crystal	system	method	remark	energy per metal atom referenced to the bulk phase of the metal [eV]	per-atom atomisation energy of the adsorbed cluster into gas-phase atoms, leaving the clean slab [eV]	fragmentation energy, N → 3 + 2 atoms, both fragments adsorbed [eV]
a 5-atom Nb cluster on bare monoclinic HfO2(-111)	lowest form found, unreacted with the surface	r2SCAN+rVV10	this method missed its lab check	1.95	4.81	2.47